DFT results

crystal & symmetry & system & method & remark & result \\
\hline
Ge2C & I-4m2 & - & vdW-DF3-opt1 & doubtful: the average over energy may be far from the value at the Fermi level itself, and can even change the other way & electronic density of states near the Fermi level (within about 0.4 eV) 0.081 states/eV per atom \\
ordered Cs$_{0.4}$Li$_{0.6}$Br & C2/m, no. 12 & (010) slab, slab thickness = 4.3 Å & HSE06 & - & theoretical lowest direct bandgap 5.669 eV \\
P$_2$W & C2/m, no. 12 & Ir$_{W}$ center, 1-in-12 replacement & PET-OMat-S (machine-learned potential) & - & substitution energy E$_{sub}$ 0.96 eV \\
C$_4$NZr$_5$ & Immm, no. 71 & neutral V$_{C}$ center (site 2 of 2), 30 atoms per supercell, pure elements as reference & HSE06 & doubtful: it includes the strain energy of another functional's geometry & energy of formation 1.36 eV \\
CrHfN$_3$Ta & C2/m, no. 12 & - & PBEsol & - & ΔE$_f$ -1.16 eV/atom \\
Ge$_2$Ni$_3$Pt$_3$Si$_4$ & Pmm2, no. 25 & Al$_{Si}$ center (site 3 of 4), 1-in-16 replacement & PBEsol & - & substitution energy E$_{sub}$ -0.52 eV \\
ZnGePAs & I212121 & - & PBEsol & - & Voigt–Reuss–Hill shear modulus 45.02 GPa; isotropic Young's modulus in the Voigt–Reuss–Hill (VRH) scheme 112.8 GPa; ν$_H$ 0.253; v$_L$ (polycrystal) 5.323 km s⁻¹; transverse elastic wave velocity in the polycrystal 3.060 km s⁻¹; elastic Debye temperature θ$_D$ 366.4 K \\
CoO$_{14}$S$_2$Te$_2$Y$_2$ & P$\bar{1}$, no. 2 & Hf$_{Y}$ center, 1-in-4 replacement & r2SCAN & - & theoretical widest gap in the density of states around E$_F$ 0.997 eV; theoretical HOMO-LUMO energy gap ΔE$_{HL}$ 0.652 eV \\
SnTa & P2$_1$3, no. 198 & (001) slab, slab thickness = 5.4 Å & r2SCAN & - & surface energy γ 1.30 J/m² \\
Co$_8$NiZr$_3$ & Cm, no. 8 & neutral V$_{Zr}$ center (next to 12 Co and 4 Zr), calculated in a cell of 36 atoms & r2SCAN & - & average displacement of first-nearest-neighbor atoms away from the defect site -0.050 Å; maximum host-atom displacement 0.419 Å \\
Rb2MgHF3 & - & (100) film, about 10 Å thick ({100} on the underlying tetragonal axes), with K for the outermost Rb & PBEsol & - & theoretical lowest direct bandgap 4.123 eV \\
BaSe$_4$SrTi & P2$_1$/m, no. 11 & Al$_{Ti}$ center, 1-in-4 replacement & HSE06 & - & theoretical widest gap in the density of states around E$_F$ 2.075 eV; theoretical HOMO-LUMO energy gap ΔE$_{HL}$ 0.000 eV \\